formula, symmetry, system, theory, remark, result
ordered Ba0.125Sr0.75Ca0.125, C2/m, -, r2SCAN, -, elastic constant (C46) -2.3 GPa
Sc5Sn, Cmmm, -, r2SCAN, -, resistivity times mean free path along worst axis 35.1 ×10⁻¹⁶ Ω m²; spin polarisation of current -1 %
yttrium sesquisulfide, P21/m, -, r2SCAN, -, elastic constant (C11) 129 GPa; elastic constant (C12) 36.4 GPa; elastic constant (C13) 59.2 GPa; elastic constant (C22) 132 GPa; elastic constant (C23) 47.1 GPa; elastic constant (C33) 138 GPa
Ir3Si2, P-3m1, -, r2SCAN, -, plasma frequency 6.62 eV; rms Fermi velocity 11.0 ×10⁵ m/s; resistivity times mean free path 12.8 ×10⁻¹⁶ Ω m²; lowest plasma frequency 5.90 eV; highest plasma frequency 6.95 eV; resistivity times mean free path along best axis 11.7 ×10⁻¹⁶ Ω m²
Y6FeGa2, P-62m, -, r2SCAN, "metallic, and in good metals electrons carry most of the heat", bulk over shear modulus 2.07; longitudinal sound speed 4.24 km/s; transverse sound speed 2.30 km/s; mean sound speed 2.56 km/s; Debye temperature 258 K; minimum lattice thermal conductivity 0.56 W/(m K)
TlNiIrCl6, P312, -, r2SCAN+U+rVV10, -, Curie Weiss temperature -2.1 K
La2Ir3CuGe4, P-4m2, -, r2SCAN, -, quadrupole coupling size (Cu) 16.2 MHz; highest NQR line (Cu) 8.10 MHz
Te3Se, P4/mmm, -, r2SCAN+rVV10, -, colour CIELAB (L*) 99; colour CIELAB (a*) 0.00; colour CIELAB (b*) 0.00; colour CIELAB (C*) 0.00
La2IrAgZn, P21/m, 193Ir Mössbauer spectrum, r2SCAN, -, isomer shift against Ir metal (Ir) 2.30 mm/s
Sc2CoGa2, C2/m, -, r2SCAN, -, formation energy -0.53 eV per atom
Cs2PtBr4Cl2, I4/mmm, -, r2SCAN+rVV10 shifted to the HSE06 gap, -, refractive index at 589 nm (across c) 2.22; refractive index at 589 nm (along c) 2.02
Zr5Pb3Se, P63/mcm, -, r2SCAN, -, states at Fermi level with spin-orbit coupling 0.36 per eV per atom